Computed values

Q: What does LAK on r²SCAN geometries give for a Zn atom (bonded to 4 O at 1.96 to 2.03 Å) in a-GaZnO (Ga:Zn = 1:5) (undefected host, quenched structure no. 3) (remark: such values missed their lab check; a learned potential made the glass)?
A: The zinc-67 quadrupolar coupling C_Q is -22.6 MHz.

Q: What does HSE06 on r²SCAN geometries give for a Zn atom (bonded to 4 O; to 5 O without the defect; 2.04 Å from the defect) at an O vacancy (charge +2; the missing O was bonded to 2 Ga and 1 Zn; nearest metals Ga at 1.9 Å, Zn at 2.0 Å, Ga at 2.7 Å, Ga at 3.3 Å and Zn at 3.4 Å) in a-GaZnO (Ga:Zn = 1:1) (remark: such values missed their lab check; a learned potential made the glass)?
A: The zinc-67 quadrupolar coupling C_Q is 39.9 MHz.

Task: estimate the DFT (r2SCAN) result for a Zn atom (bonded to 4 O; to 5 O without the defect; 2.62 Å from the defect) at interstitial H (charge -1; as H on metal; nearest metals In at 1.9 Å, Ga at 1.9 Å, Zn at 2.6 Å, Ga at 2.8 Å and Zn at 3.1 Å) in amorphous In-Ga-Zn oxide (In:Ga:Zn = 1:4:1) (remark: such values missed their lab check; a learned potential made the glass; usually not the lowest form at this charge; includes a lasting rearrangement of the glass; the sign means little, as η is near 1).
Answer: zinc-67 quadrupolar coupling C_Q -28.8 MHz and η_Q 0.93

Q: What does LAK on r²SCAN geometries give for a Zn atom (neighbours O at 1.96, 1.99, 2.04 and 2.17 Å; nearest metal Zn at 3.00 Å; 2.27 Å from the defect) at interstitial H (charge +1; as a hydroxyl; nearest metals Zn at 2.3 Å, Zn at 2.5 Å, Ga at 2.6 Å, Zn at 2.8 Å and Zn at 2.9 Å) in a-GaZnO (Ga:Zn = 1:2) (remark: such values missed their lab check; a learned potential made the glass)?
A: The zinc-67 quadrupolar coupling C_Q is 23.8 MHz and the η_Q is 0.40.

Q: What does LAK on r²SCAN geometries give for a Zn atom (bonded to 4 O; 2.92 Å from the defect) at interstitial H (charge -1; as a hydroxyl; nearest metals Zn at 2.5 Å, Zn at 2.6 Å, Zn at 2.7 Å, Zn at 2.7 Å and In at 2.9 Å) in a-InZnO (In:Zn = 1:3) (remark: such values missed their lab check; a learned potential made the glass; it may ionize in a larger cell; metals trap two of the electrons, and in HSE06 such forms are almost never as stable as charge +1; includes a lasting rearrangement of the glass; the sign means little, as η is near 1)?
A: The zinc-67 quadrupolar coupling C_Q is 22.9 MHz.

Q: What does DFT (r2SCAN) give for a Zn atom (bonded to 4 O; to 3 O without the defect; 2.54 Å from the defect) at interstitial H (charge -1; as a hydroxyl; nearest metals Ga at 2.4 Å, Zn at 2.5 Å, Zn at 2.5 Å, Ga at 2.6 Å and Ga at 2.7 Å) in a-GaZnO (Ga:Zn = 5:1) (remark: such values missed their lab check; a learned potential made the glass; metals trap two of the electrons; includes a lasting rearrangement of the glass)?
A: The zinc-67 quadrupolar coupling C_Q is 30.1 MHz and the η_Q is 0.41.

Q: What does DFT (r2SCAN) give for a Zn atom (bonded to 4 O; 3.23 Å from the defect) at interstitial H (charge +1; as a hydroxyl; nearest metals In at 2.6 Å, Zn at 2.7 Å, In at 2.8 Å, Zn at 2.9 Å and In at 3.0 Å) in a-InGaZnO (In:Ga:Zn = 1:2:1) (remark: such values missed their lab check; a learned potential made the glass)?
A: The zinc-67 quadrupolar coupling C_Q is 32.1 MHz and the η_Q is 0.76.

Task: estimate the LAK on r²SCAN geometries result for a Zn atom (bonded to 4 O at 1.87 to 2.09 Å) in a-InGaZnO (In:Ga:Zn = 1:1:2) (undefected host, quenched structure no. 7) (remark: such values missed their lab check; a learned potential made the glass).
Answer: zinc-67 quadrupolar coupling C_Q -22.3 MHz